Computed values

tetragonal La<sub>2</sub>PdRh<sub>3</sub>Si<sub>4</sub> (P-4m2, tetragonal); DFT-r2SCAN; ε<sub>2</sub> at 0.5 eV excluding the intraband (Drude) term: 70; ε<sub>2</sub> at 0.75 eV excluding the intraband (Drude) term: 57; ε<sub>2</sub> at 1 eV excluding the intraband (Drude) term: 38; ε<sub>2</sub> at 1.25 eV excluding the intraband (Drude) term: 24; ε<sub>2</sub> at 1.5 eV excluding the intraband (Drude) term: 15; ε<sub>2</sub> at 2 eV excluding the intraband (Drude) term: 12
Sr2NiAsN (P4/mmm); DFT-r2SCAN; ε<sub>2</sub> at 0.5 eV excluding the intraband (Drude) term: 3.9; ε<sub>2</sub> at 0.75 eV excluding the intraband (Drude) term: 4.6; ε<sub>2</sub> at 1 eV excluding the intraband (Drude) term: 5.1; ε<sub>2</sub> at 1.25 eV excluding the intraband (Drude) term: 4.1; ε<sub>2</sub> at 1.5 eV excluding the intraband (Drude) term: 3.1; ε<sub>2</sub> at 2 eV excluding the intraband (Drude) term: 2.2
monoclinic As<sub>2</sub>La<sub>6</sub>P<sub>3</sub>S (C2/m, monoclinic); r²SCAN+rVV10; ε<sub>2</sub> at 0.5 eV excluding the intraband (Drude) term: 0.64; ε<sub>2</sub> at 0.75 eV excluding the intraband (Drude) term: 0.23; ε<sub>2</sub> at 1 eV excluding the intraband (Drude) term: 0.24; ε<sub>2</sub> at 1.25 eV excluding the intraband (Drude) term: 1.4; ε<sub>2</sub> at 1.5 eV excluding the intraband (Drude) term: 4.2; ε<sub>2</sub> at 2 eV excluding the intraband (Drude) term: 6.9
tetragonal CdZr<sub>2</sub> (I4/mmm, tetragonal); DFT-r2SCAN; ε<sub>2</sub> at 3 eV excluding the intraband (Drude) term: 14; ε<sub>2</sub> at 5 eV excluding the intraband (Drude) term: 7.0
monoclinic Ba<sub>3</sub>Ga<sub>4</sub>Mg<sub>7</sub> (C2/m, monoclinic); DFT-r2SCAN; ε<sub>2</sub> at 0.5 eV excluding the intraband (Drude) term: 71; ε<sub>2</sub> at 0.75 eV excluding the intraband (Drude) term: 45; ε<sub>2</sub> at 1 eV excluding the intraband (Drude) term: 35; ε<sub>2</sub> at 1.25 eV excluding the intraband (Drude) term: 29; ε<sub>2</sub> at 1.5 eV excluding the intraband (Drude) term: 26; ε<sub>2</sub> at 2 eV excluding the intraband (Drude) term: 16
AgGa2Al9 (P4/mmm); DFT-r2SCAN; ε<sub>2</sub> at 0.5 eV excluding the intraband (Drude) term: 238; ε<sub>2</sub> at 0.75 eV excluding the intraband (Drude) term: 121; ε<sub>2</sub> at 1 eV excluding the intraband (Drude) term: 69; ε<sub>2</sub> at 1.25 eV excluding the intraband (Drude) term: 39; ε<sub>2</sub> at 1.5 eV excluding the intraband (Drude) term: 29; ε<sub>2</sub> at 2 eV excluding the intraband (Drude) term: 15
tetragonal Pt<sub>5</sub>SbSc (P4/mmm, tetragonal); DFT-r2SCAN; ε<sub>2</sub> at 0.5 eV excluding the intraband (Drude) term: 29; ε<sub>2</sub> at 0.75 eV excluding the intraband (Drude) term: 38; ε<sub>2</sub> at 1 eV excluding the intraband (Drude) term: 26; ε<sub>2</sub> at 1.25 eV excluding the intraband (Drude) term: 34; ε<sub>2</sub> at 1.5 eV excluding the intraband (Drude) term: 46; ε<sub>2</sub> at 2 eV excluding the intraband (Drude) term: 45
rhombohedral Ga<sub>3</sub>MnSc<sub>4</sub> (R-3m, rhombohedral); DFT-r2SCAN; ε<sub>2</sub> at 3 eV excluding the intraband (Drude) term: 14; ε<sub>2</sub> at 5 eV excluding the intraband (Drude) term: 8.5